r²SCAN run on ScMoGe (P-62m, No. 189) (remark: the magnetic order is undecided) finished: net magnetization = 0.26 μB/atom
r2SCANh run on Lu12AuTa3O26(O2) (P2, No. 3) finished: calculated E_gap = 2.00 eV